First-principles data

GGA-PBEsol gives Nb3Mo2CrC6 in C2/m a net magnetization of 0.07 μ_B/atom.